LDA on r²SCAN+rVV10 geometries predicts that a shorted metal-ferroelectric-metal structure of Pca2_1 Hf₀.₅Zr₀.₅O₂(001) with W(110) as top and bottom electrodes (8-cation-layer monodomain film, cation-ordered, biaxially strained by +2%, sharp interfaces, bcc W electrodes strained to the film lattice, P referenced to cubic fluorite) (remark: the same calculation in HSE06 missed its lab check) has an electron barrier Φe at the interface with negative bound polarization charge of 1.24 eV, an electron Schottky barrier height with polarization pointing toward the interface of 1.54 eV, a Schottky barrier for holes ΦBp (P away from the contact) of 2.71 eV and a hole Schottky barrier height with polarization pointing toward the interface of 2.40 eV.

PBEsol with a finer k-mesh on r²SCAN+rVV10 geometries gives (001)-oriented m-ZrO₂ (P21/c) between two molybdenum (110) electrodes shorted to each other (8 cation planes thick, clamped to the polar phase's lattice, twofold axis a along the polar phase's long axis, bcc Mo strained to fit the film, abrupt single-domain model) (remark: the same calculation in HSE06 missed its lab check) an electron barrier height averaged over both interfaces of 0.74 eV and a (Φp,top + Φp,bottom)/2 of 2.90 eV.

PBEsol with a finer k-mesh on r²SCAN+rVV10 geometries gives a P4mm PbTiO₃(001) slab between two SrO-terminated SrRuO₃(001) electrodes held at the same potential (9 cation planes thick, ending in TiO2, cubic perovskite SrRuO3 strained to fit the film, abrupt single-domain model, polarity named as it started) (remark: the same calculation in HSE06 missed its lab check; the film is so thin that its interfaces distort its middle; the film lost most of its polarization as it relaxed; sensitive to spin) an electron barrier Φe at the interface with negative bound polarization charge of 0.55 eV, an electron Schottky barrier height with polarization pointing toward the interface of 0.53 eV, a Schottky barrier for holes ΦBp (P away from the contact) of 0.92 eV and a hole Schottky barrier height with polarization pointing toward the interface of 0.95 eV.

HSE06 band edges on the r²SCAN+rVV10 line-up predicts that a Pca21 Hf₀.₅Zr₀.₅O₂(001) capacitor with VO₂-terminated SrVO₃(001) electrodes under short-circuit boundary conditions (8 cation planes thick, ordered alloy, cubic perovskite SrVO3 strained to fit the film, abrupt single-domain model, polarization counted from cubic fluorite) (remark: this method missed its lab check; the electrode is strained by up to 6.8%; an electrode reconstructed; sensitive to spin) has an electron barrier Φe at the interface with negative bound polarization charge of 3.08 eV, an electron Schottky barrier height with polarization pointing toward the interface of 3.14 eV, a Schottky barrier for holes ΦBp (P away from the contact) of 2.69 eV and a hole Schottky barrier height with polarization pointing toward the interface of 2.63 eV.

RPBE on r²SCAN+rVV10 geometries gives wurtzite Al₀.₆₇Sc₀.₃₃N(0001) sandwiched between short-circuited W-terminated WN(0001) electrodes (film thickness: 8 cation planes, alloy order: zigzag minority-cation chains, electrodes: NiAs-type WN strained to the film, interfaces: abrupt, single domain) (remark: the same calculation in HSE06 missed its lab check) an electron barrier Φe at the interface with negative bound polarization charge of 0.50 eV, an electron Schottky barrier height with polarization pointing toward the interface of 1.38 eV, a Schottky barrier for holes ΦBp (P away from the contact) of 2.51 eV and a hole Schottky barrier height with polarization pointing toward the interface of 1.63 eV.

HSE06 band edges on the r²SCAN+rVV10 line-up gives a zero-bias junction of w-ZnO(0001) with Si-terminated CoSi₂(111) on both sides (8-cation-plane slab, CoSi₂ of the fluorite type strained in plane to fit the ferroelectric, abrupt interfaces, no domain walls) (remark: this method missed its lab check; an electrode reconstructed; carriers spilled into the film in r2SCAN+rVV10, so barriers and fields reflect a pinned band edge, not the interface) an electron barrier Φe at the interface with negative bound polarization charge of -0.66 eV, an electron Schottky barrier height with polarization pointing toward the interface of 0.25 eV, a Schottky barrier for holes ΦBp (P away from the contact) of 3.20 eV and a hole Schottky barrier height with polarization pointing toward the interface of 2.29 eV.

PBEsol in Quantum ESPRESSO on r²SCAN+rVV10 geometries predicts that wurtzite Al₀.₆₇Sc₀.₃₃N(0001) sandwiched between short-circuited Ti-terminated TiB₂(0001) electrodes (film thickness: 8 cation planes, alloy order: zigzag minority-cation chains, electrodes: AlB₂-type TiB₂ strained to the film, interfaces: abrupt, single domain) (remark: the same calculation in HSE06 missed its lab check; the electrode is strained by up to 6.8%; sensitive to spin) has an electron barrier Φe at the interface with negative bound polarization charge of 0.42 eV, an electron Schottky barrier height with polarization pointing toward the interface of 1.45 eV, a Schottky barrier for holes ΦBp (P away from the contact) of 2.52 eV and a hole Schottky barrier height with polarization pointing toward the interface of 1.49 eV.

r²SCAN+rVV10 gives a (001)-oriented ferroelectric KNbO₃ film (P4mm) sandwiched between short-circuited nickel-terminated NiAl(001) electrodes (17 cation layers, KO-terminated, CsCl-type NiAl strained to match the film, abrupt interfaces, single domain) (remark: the same calculation in HSE06 missed its lab check; a band edge is near the Fermi level in r2SCAN+rVV10, so carriers may spill into the film) an electron barrier Φe at the interface with negative bound polarization charge of 0.97 eV, an electron Schottky barrier height with polarization pointing toward the interface of 0.09 eV, a Schottky barrier for holes ΦBp (P away from the contact) of 1.00 eV and a hole Schottky barrier height with polarization pointing toward the interface of 1.89 eV.

HSE06 band edges on the r²SCAN+rVV10 line-up predicts that a shorted capacitor of (0001)-oriented wurtzite-type AlN with (001)-oriented, SrO-terminated SrIrO₃ electrodes (t = 8 cation planes, SrIrO₃ (Pm-3m perovskite) strained to film, abrupt, single-domain) (remark: this method missed its lab check; an electrode reconstructed; carriers spilled into the film in r2SCAN+rVV10, so barriers and fields reflect a pinned band edge, not the interface) has an electron barrier Φe at the interface with negative bound polarization charge of 5.11 eV, an electron Schottky barrier height with polarization pointing toward the interface of 2.09 eV, a Schottky barrier for holes ΦBp (P away from the contact) of 0.46 eV and a hole Schottky barrier height with polarization pointing toward the interface of 3.48 eV.

LDA on r²SCAN+rVV10 geometries predicts that a shorted capacitor of wurtzite Al0.67Sc0.33N (0001) between Pt(111) electrodes (8 cation planes thick, ordered alloy with zigzag chains of the rarer cation, fcc Pt strained to fit the film, abrupt single-domain model, with 1/3 N removed for each outermost cation at its top interface, polarized toward the top interface) (remark: the same calculation in HSE06 missed its lab check; a band edge may be pinned at the Fermi level) has an electron barrier Φe at the interface with negative bound polarization charge of 1.31 eV, an electron Schottky barrier height with polarization pointing toward the interface of 0.06 eV, a Schottky barrier for holes ΦBp (P away from the contact) of 1.09 eV and a hole Schottky barrier height with polarization pointing toward the interface of 2.34 eV.

TASK on r²SCAN+rVV10 geometries predicts that the Pd(111)/wz-AlN(0001)/Pd(111) heterostructure under short-circuit conditions (thickness = 8 cation planes, misfit strain applied to the fcc Pd electrodes, abrupt interfaces and a single domain assumed) (remark: the same calculation in HSE06 missed its lab check) has an electron barrier Φe at the interface with negative bound polarization charge of 4.53 eV, an electron Schottky barrier height with polarization pointing toward the interface of 4.10 eV, a Schottky barrier for holes ΦBp (P away from the contact) of 1.47 eV and a hole Schottky barrier height with polarization pointing toward the interface of 1.90 eV.

PBEsol with a finer k-mesh on r²SCAN+rVV10 geometries gives a P4mm BaTiO₃(001) slab between two RuO₂-terminated SrRuO₃(001) electrodes held at the same potential (9 cation planes thick, ending in BaO, cubic perovskite SrRuO3 strained to fit the film, abrupt single-domain model, polarity named as it started) (remark: the same calculation in HSE06 missed its lab check; the film is so thin that its interfaces distort its middle; the film lost most of its polarization as it relaxed) an electron barrier Φe at the interface with negative bound polarization charge of 0.47 eV, an electron Schottky barrier height with polarization pointing toward the interface of 0.41 eV, a Schottky barrier for holes ΦBp (P away from the contact) of 1.31 eV and a hole Schottky barrier height with polarization pointing toward the interface of 1.37 eV.

HSE06 band edges on the r²SCAN+rVV10 line-up predicts that a zero-bias junction of FE Hf₀.₅Zr₀.₅O₂(001) (Pca2_1) with Ti-terminated TiN(111) on both sides (thickness 8 cation planes, ordered alloy, NaCl-type TiN strained to the film, abrupt single-domain model, cubic fluorite as the polarization reference, top interface with 1/2 additional O per outermost cation, polarization up (toward the top)) (remark: this method missed its lab check) has an electron barrier Φe at the interface with negative bound polarization charge of 1.31 eV, an electron Schottky barrier height with polarization pointing toward the interface of 0.86 eV, a Schottky barrier for holes ΦBp (P away from the contact) of 4.46 eV and a hole Schottky barrier height with polarization pointing toward the interface of 4.91 eV.

RPBE on r²SCAN+rVV10 geometries gives a shorted capacitor of tetragonal (P4mm) PbTiO3 (001) between Pt(001) electrodes (17 cation planes thick, ending in PbO, fcc Pt strained to fit the film, abrupt single-domain model, with Sr in place of all the outermost cations at its top interface, polarized away from the top interface) (remark: the same calculation in HSE06 missed its lab check) an electron barrier Φe at the interface with negative bound polarization charge of 1.39 eV, an electron Schottky barrier height with polarization pointing toward the interface of 0.73 eV, a Schottky barrier for holes ΦBp (P away from the contact) of 0.38 eV and a hole Schottky barrier height with polarization pointing toward the interface of 1.03 eV.

r²SCAN+rVV10 gives a zero-bias junction of FE Hf₀.₅Zr₀.₅O₂(001) (Pca2_1) with Ta-terminated TaC(111) on both sides (8 cation layers, ordered alloy, rock-salt TaC strained to match the film, abrupt interfaces, single domain, polarization referenced to cubic fluorite) (remark: the same calculation in HSE06 missed its lab check) an electron barrier Φe at the interface with negative bound polarization charge of 1.09 eV, an electron Schottky barrier height with polarization pointing toward the interface of 1.67 eV, a Schottky barrier for holes ΦBp (P away from the contact) of 3.54 eV and a hole Schottky barrier height with polarization pointing toward the interface of 2.96 eV.

RPBE on r²SCAN+rVV10 geometries predicts that a shorted capacitor of tetragonal (P4mm) BaTiO3 (001) between Ir-ended IrAl(001) electrodes (17 cation planes thick, ending in TiO2, CsCl-type IrAl strained to fit the film, abrupt single-domain model) (remark: the same calculation in HSE06 missed its lab check; the electrode is strained by up to 6.2%; carriers spilled into the film in r2SCAN+rVV10, so barriers and fields reflect a pinned band edge, not the interface) has an electron barrier Φe at the interface with negative bound polarization charge of 0.20 eV, an electron Schottky barrier height with polarization pointing toward the interface of -0.26 eV, a Schottky barrier for holes ΦBp (P away from the contact) of 1.70 eV and a hole Schottky barrier height with polarization pointing toward the interface of 2.15 eV.

PBEsol in Quantum ESPRESSO on r²SCAN+rVV10 geometries gives a zero-bias junction of FE ZrO₂(001) (Pca2_1) with N-terminated WN(0001) on both sides (film: 8 cation layers, single domain, electrodes: NiAs-type WN strained to film, interfaces: abrupt, polarization reference: cubic fluorite) (remark: the same calculation in HSE06 missed its lab check; the electrode is strained by up to 6.8%; an electrode reconstructed) an electron barrier Φe at the interface with negative bound polarization charge of 1.04 eV, an electron Schottky barrier height with polarization pointing toward the interface of 2.60 eV, a Schottky barrier for holes ΦBp (P away from the contact) of 2.84 eV and a hole Schottky barrier height with polarization pointing toward the interface of 1.28 eV.

LDA on r²SCAN+rVV10 geometries gives a shorted capacitor of wurtzite AlN (0001) between Mo(110) electrodes (12 cation planes thick, bcc Mo strained to fit the film, abrupt single-domain model) (remark: the same calculation in HSE06 missed its lab check) an electron barrier Φe at the interface with negative bound polarization charge of 1.95 eV, an electron Schottky barrier height with polarization pointing toward the interface of 2.54 eV, a Schottky barrier for holes ΦBp (P away from the contact) of 2.38 eV and a hole Schottky barrier height with polarization pointing toward the interface of 1.79 eV.

RPBE on r²SCAN+rVV10 geometries gives a zero-bias junction of FE HfO₂(001) (Pca2_1) with Mo-terminated MoN(0001) on both sides (film: 8 cation layers, single domain, electrodes: NiAs-type MoN strained to film, interfaces: abrupt, polarization reference: cubic fluorite) (remark: the same calculation in HSE06 missed its lab check; the electrode is strained by up to 5.7%) an electron barrier Φe at the interface with negative bound polarization charge of 1.60 eV, an electron Schottky barrier height with polarization pointing toward the interface of 2.02 eV, a Schottky barrier for holes ΦBp (P away from the contact) of 3.00 eV and a hole Schottky barrier height with polarization pointing toward the interface of 2.57 eV.

HSE06 band edges on the r²SCAN+rVV10 line-up gives a shorted BaTiO₃-based FeCAP (P4mm phase, (001) orientation) with V(001) electrodes (17 cation planes thick, ending in BaO, bcc V strained to fit the film, abrupt single-domain model, polarity named as it started) (remark: this method missed its lab check; the electrode is strained by up to 5.9%; the film lost most of its polarization as it relaxed; carriers spilled into the film in r2SCAN+rVV10, so barriers and fields reflect a pinned band edge, not the interface; rough, as the potential in the film isn't linear) an electron barrier Φe at the interface with negative bound polarization charge of -0.04 eV, an electron Schottky barrier height with polarization pointing toward the interface of -0.06 eV, a Schottky barrier for holes ΦBp (P away from the contact) of 3.30 eV and a hole Schottky barrier height with polarization pointing toward the interface of 3.32 eV.

LDA on r²SCAN+rVV10 geometries predicts that the Pt(111)/wz-AlN(0001)/Pt(111) heterostructure under short-circuit conditions (thickness = 10 cation planes, misfit strain applied to the fcc Pt electrodes, abrupt interfaces and a single domain assumed) (remark: the same calculation in HSE06 missed its lab check; an electrode reconstructed) has an electron barrier Φe at the interface with negative bound polarization charge of 3.08 eV, an electron Schottky barrier height with polarization pointing toward the interface of 3.07 eV, a Schottky barrier for holes ΦBp (P away from the contact) of 1.25 eV and a hole Schottky barrier height with polarization pointing toward the interface of 1.25 eV.

HSE06 band edges on the r²SCAN+rVV10 line-up gives a shorted capacitor of tetragonal (P4mm) PbTiO3 (001) between Rh(001) electrodes (17 cation planes thick, ending in TiO2, fcc Rh strained to fit the film, abrupt single-domain model) (remark: this method missed its lab check; carriers spilled into the film in r2SCAN+rVV10, so barriers and fields reflect a pinned band edge, not the interface) an electron barrier Φe at the interface with negative bound polarization charge of 1.14 eV, an electron Schottky barrier height with polarization pointing toward the interface of 0.11 eV, a Schottky barrier for holes ΦBp (P away from the contact) of 1.75 eV and a hole Schottky barrier height with polarization pointing toward the interface of 2.78 eV.

spin-polarized r²SCAN+rVV10 on geometries relaxed without spin predicts that the Cr(110)/wz-GaN(0001)/Cr(110) heterostructure under short-circuit conditions (8 cation planes thick, bcc Cr strained to fit the film, single domain) (remark: the same calculation in HSE06 missed its lab check; an interface reacted; sensitive to spin; carriers spilled into the film in r2SCAN+rVV10, so barriers and fields reflect a pinned band edge, not the interface; in GaN, electron barriers came out too high and hole barriers too low) has an electron barrier Φe at the interface with negative bound polarization charge of -0.15 eV, an electron Schottky barrier height with polarization pointing toward the interface of 1.57 eV, a Schottky barrier for holes ΦBp (P away from the contact) of 2.44 eV and a hole Schottky barrier height with polarization pointing toward the interface of 0.72 eV.

r²SCAN+rVV10 predicts that a shorted metal-ferroelectric-metal structure of Pca2_1 Hf₀.₅Zr₀.₅O₂(001) with Mo(110) as top and bottom electrodes (8 cation layers thick, ordered alloy, bcc Mo strained to match the film, abrupt interfaces, single domain, polarization relative to cubic fluorite, 1/2 extra O per outermost cation at the top interface, P pointing toward that interface) (remark: the same calculation in HSE06 missed its lab check) has an electron barrier Φe at the interface with negative bound polarization charge of 1.59 eV, an electron Schottky barrier height with polarization pointing toward the interface of 1.50 eV, a Schottky barrier for holes ΦBp (P away from the contact) of 3.01 eV and a hole Schottky barrier height with polarization pointing toward the interface of 3.11 eV.